Pb2LaNbO6 (Pmm2) by MACE-MPA-0 (machine-learned potential) (remark: doubtful: it includes the strain energy of another functional's geometry) => formation energy per atom -2.31 eV/atom
FeCoPdNi (Pmmm), -3% biaxial strain in the (100) plane by DFT (PBEsol) => density of states N(E) averaged over approximately E_F ± 0.2 eV 0.785 states/eV per atom, spin polarization near the Fermi level -61.03 %, largest single-site spin moment (m_max) 2.836 μ_B, ΔE vs. the undeformed cell 20.32 meV per atom, half-trace of the in-plane stress tensor (compression negative) -9.578 GPa
tetragonal ordered CsCl₀.₅Br₀.₅ (P4/mmm, No. 123) by revPBE (remark: doubtful: it includes the strain energy of another functional's geometry) => formation energy per atom -1.80 eV/atom
monoclinic ordered In₀.₂₅Ga₀.₇₅N (Pc, No. 7) by vdW-DF-cx => electron band mass 0.10 mₑ